Task: estimate the HSE06 result for the boron-manganese pair (B$_\text{Ga}$–Mn$_\text{Ga}$) in wurtzite GaN (P6$_{3}$mc) (charge -1, spin 5/2, about C1 symmetry, nucleus: Ga with 4 N at 1.91 to 1.96 Å, 3.25 Å from the atom with the most spin) (remark: the isotropic part lacks core polarization).
Answer: A$_{iso}$(⁶⁹Ga) 9.30 MHz and axial hyperfine coupling constant b of ⁶⁹Ga (with A∥ = a + 2b) 0.60 MHz